Computed values

NaMgBO3 (space group C2/c) was studied in AFQMC on cohesion (with the RPA's size correction), where its auxiliary-field QMC cohesive energy E_coh equals 5.501 eV per atom and its proportion of the cohesion energy arising from correlation effects equals 29 %.